DFT results

| formula | case | theory | remark | log10 θ_mol,eq (fractional, non-reactive) at 400 °C |
|---|---|---|---|---|
| bare TiN(100) | MoO2Cl2 adsorbed on a full inhibitor layer of butylsilane (bound by SiH3(nBu) → SiC4H11* + ½ H2; 5.6 per nm²), 1.78 nm² cell, gas at 10 Pa | transition-state theory on rev-vdW-DF2//r²SCAN+rVV10 | not checked against measurements; it binds more strongly between the inhibitors; with estimated vibrations | -11.4 |